triclinic Fe9O10 [P-1]; HSE06 hybrid DFT (remark: not the ground state; doubtful); calculated E_g 0.76 eV